- Mg2In2SeS4 (P-3m1): HSE calculated E_gap 1.34 eV